Calculated properties

Q: What does r2SCAN+rVV10 with HSE06 band edges give for InSe(0001) (P6$_3$/mmc) with a RbTbSe$_2$(11$\bar{2}$0) overlayer, fit 2 (remark: 4f levels left out)?
A: The valence band discontinuity ΔE$_v$ (positive if higher in the film) is 0.525 eV and the conduction band discontinuity ΔE$_c$ (positive if higher in the film) is 1.94 eV.

Task: estimate the r2SCAN+rVV10 with HSE06 band edges result for P-43m Cu3NbS4(110) on F-43m ZnS(110).
Answer: valence band discontinuity ΔE$_v$ (positive if higher in the film) 0.803 eV and conduction band discontinuity ΔE$_c$ (positive if higher in the film) -0.0225 eV